compound	system	method	remark	result
Ru(0001) surface with a 1/4 ML p(2×2) oxygen adlayer in hcp hollow sites	surface Ru atom (bonded to H, O and 9 Ru; 1.1 Å below the adsorbate-free surface's top heavy atom; one of 3 alike) beside reacted SiH(NMe2)3 (split into C6H18N3Si (on O) and H (on Ru)), adsorbate coverage of 0.99 per nm²	RPBE ΔSCF on r2SCAN+rVV10 geometries	its lab check passed, but had no case like this; other products may be lower	core-level Ru 3d5/2 binding energy (from the Fermi level, calibrated to one measured line) 280.04 eV; core-level Ru 3d5/2 binding-energy shift (relative to the substrate's own line) 0.04 eV
bare RuAl (110) substrate	surface Ru atom (bonded to 6 Al and 4 Ru, and to Sn of the adsorbate; level with the adsorbate-free surface's top heavy atom) beside intact adsorbed SnCl4, adsorbate coverage of 1.00 per nm²	PBEsol ΔSCF on r2SCAN+rVV10 geometries	its lab check passed, but had no case like this; partly dissociated, with a bond stretched by over 18%; its calibration, in a metal, may not carry over; at best metastable, as a reacted form is lower	core-level Ru 3d5/2 binding energy (from the Fermi level, calibrated to one measured line) 278.74 eV
bare TiN (100) substrate	Ru atom (bonded to 7 C) of intact adsorbed tricarbonyl(2,3-dimethylbutadiene)ruthenium, adsorbate coverage of 0.86 per nm²	PBEsol ΔSCF on r2SCAN+rVV10 geometries	its lab check passed, but had no case like this; its calibration, in a metal, may not carry over; less sure for a transition metal in a compound	core-level Ru 3d5/2 binding energy (from the Fermi level, calibrated to one measured line) 281.17 eV
surface-hydroxylated (0001) α-Al2O3 (areal density of bridging OH = 15.3 nm⁻²)	Ru atom (in C8H10O2Ru; bonded to 6 C, and to O of the surface) of the adsorbed product of the step Ru(dmbd)(CO)3 → Ru(dmbd)(CO)2* + CO (dmbd = 2,3-dimethylbutadiene), adsorbate coverage of 0.73 per nm²	HSE06 ΔSCF on r2SCAN+rVV10 geometries	its lab check passed, but had no case like this; its calibration, in a metal, may not carry over; the product may have lower forms; less sure for a transition metal in a compound	core-level Ru 3d5/2 binding energy (from the vacuum level of the adsorbate-free surface, calibrated to one measured line) 285.72 eV
gaseous bis(ethylcyclopentadienyl)ruthenium (Ru(EtCp)2)	Ru atom (bonded to 10 C), isolated molecule	PBEsol ΔSCF on r2SCAN+rVV10 geometries	its lab check passed, but lacked some of these elements; its calibration, in a metal, may not carry over; less sure for a transition metal in a compound	core-level Ru 3d5/2 binding energy (from the vacuum level, calibrated to one measured line) 285.43 eV
clean Mo(110)	Ru atom (bonded to 6 C, and to 4 Mo of the surface) of intact adsorbed Ru(EtCp)2, adsorbate coverage of 0.89 per nm²	PBEsol ΔSCF on r2SCAN+rVV10 geometries	its lab check passed, but had no case like this; partly dissociated, with a bond stretched by over 18%; its calibration, in a metal, may not carry over; less sure for a transition metal in a compound	core-level Ru 3d5/2 binding energy (from the Fermi level, calibrated to one measured line) 279.62 eV
clean Ir(111)	Ru atom (bonded to H and 10 C) of intact adsorbed Ru(EtCp)2, adsorbate coverage of 0.98 per nm²	RPBE ΔSCF on r2SCAN+rVV10 geometries	its lab check passed, but had no case like this; partly dissociated, with a bond stretched by over 18%; its calibration, in a metal, may not carry over; at best metastable, as a reacted form is lower; less sure for a transition metal in a compound	core-level Ru 3d5/2 binding energy (from the Fermi level, calibrated to one measured line) 280.85 eV